Calculated properties

Crystal; Symmetry; Theory; Remark; Result; experiment
SnCdCu2Te3S; #8; r2SCAN+rVV10; -; "elastic constant C11 89.5 GPa; elastic constant C12 30.0 GPa; elastic constant C13 48.3 GPa; elastic constant C22 92.1 GPa; elastic constant C23 47.1 GPa; elastic constant C33 74.5 GPa"; -
Zn6Ti5Zr; #71; r2SCAN; -; "Zr 4d PDOS at EF (states/eV/Zr atom) 0.26; Ti 3d PDOS at EF (states/eV/Ti atom) 0.49; Zn 3d PDOS at EF (states/eV/Zn atom) 0.007"; -
Sn2CuPd4Ca; #166; r2SCAN; -; "volume-specific absorption cross-section σ_abs/V of a small sphere in H₂O (400–700 nm) 29 μm²/μm³; volume-specific absorption cross-section σ_abs/V of a small sphere in H₂O (700–1350 nm) 6.4 μm²/μm³"; -
HfPtSn; F-43m; r2SCAN; -; "Hf 5d electron count per atom (filled states) 2.9; band center ε_5d − E_VBM of occupied Hf states -2.51 eV; Pt 5d electron count per atom (filled states) 8.8; band center ε_5d − E_VBM of occupied Pt states -4.13 eV; Sn 5s electron count per atom (filled states) 1.3; band center ε_5s − E_VBM of occupied Sn states -7.87 eV"; -
C12H8Br2N2O2Ru; #7; HSE06; -; "calculated smallest valence-to-conduction band separation at the same k-point 3.19 eV; calculated band gap including spin-orbit coupling 3.03 eV"; -
Rh2ZrMg; #123; r2SCAN; -; "Mg–Rh nearest-neighbor distance 2.76 Å; Zr–Rh nearest-neighbor distance 2.76 Å"; -
potassium metaplumbate; #62; HSE06; -; calculated energy gap 2.7 eV; -
PrSBr; #14; r2SCAN+rVV10; 4f levels left out; "E_hull 0.0 meV/atom; crystal density 4.88 g/cm³"; density = 4.96 g/cm³ (β, monoclinic, X-ray density)
CuCa2Si; #160; r2SCAN+rVV10; -; "real part of the relative permittivity at 633 nm -1.6; imaginary part of the dielectric constant at a wavelength of 633 nm 6.8"; -
AgPd2La2; #127; r2SCAN; -; "mean atoms-in-molecules (AIM) basin volume for La 22.3 Å^3; mean atoms-in-molecules (AIM) basin volume for Pd 24.6 Å^3; mean atoms-in-molecules (AIM) basin volume for Ag 27.3 Å^3"; -
IrRuY2Ge2; #26; r2SCAN; -; "Y 4d electron count per atom (filled states) 2.1; DOS-weighted average of E − EF over occupied Y 4d states -2.46 eV; Ru 4d electron count per atom (filled states) 7.5; DOS-weighted average of E − EF over occupied Ru 4d states -2.08 eV; Ir 5d electron count per atom (filled states) 8.1; DOS-weighted average of E − EF over occupied Ir 5d states -2.82 eV"; -
NaGe3SbTe5; R3m; r2SCAN+rVV10; -; "mean atoms-in-molecules (AIM) basin volume for Na 10.2 Å^3; mean atoms-in-molecules (AIM) basin volume for Ge 20.7 Å^3; mean atoms-in-molecules (AIM) basin volume for Sb 24.7 Å^3; mean atoms-in-molecules (AIM) basin volume for Te 37.5 Å^3"; -